According to DFT (r2SCAN), full-Heusler YPd₂Sb has a ρ_calc of 9.05 g/cm3, an energy relative to the most stable decomposition products of 118 meV/atom, an E_coh of 4.61 eV/atom and a DOS(E_F) of 0.29 per eV per atom.